First-principles data

[TPSS] HfZrV2Si4 (space group Pmm2): DOS near EF (about ±0.2 eV) = 0.481 states/eV per atom